Computed values

formula & case & method & remark & result \\
\hline
slab of Si(111) whose top-layer atoms are each capped with one H & etch step (*Si)GeHF2 + HCl(g) → *SiH + GeHClF2(g) (HCl breaking the last Ge-Si back bond), simulation box with 1.15 nm² in-plane area & r²SCAN+rVV10 & not checked against measurements & adsorption energy ΔE_ads of the unreacted species (more negative = more strongly bound) -0.27 eV; ΣE(isolated products) − ΣE(isolated reactants) -0.16 eV; reaction energy from separated reactants to adsorbed products -0.35 eV; desorption energy E_des of the volatile product 0.19 eV \\
a-SiO2 surface at a coverage of 4.1 F nm⁻² & etch step (*O)2SiF2 + H(g) → (*O)SiHF2 + *O• (H• breaking the Si-O back bond, from the Si side), reactant geometry around one Si of the site: r(Si-F) = 1.56, 1.58 Å, r(Si-O) = 1.60, 1.61 Å, the 1.60 Å bond dissociates, in-plane cell area 1.45 nm² & HSE06-D3(BJ)//r²SCAN+rVV10 with a CCSD(T) cluster correction & not checked against measurements; one patch of a glass that a learned potential made; one site of one small amorphous model; the surface is metastable, as it has a lower form & adsorption energy ΔE_ads of the unreacted species (more negative = more strongly bound) 0.00 eV; product energy relative to the separated reactants 2.06 eV \\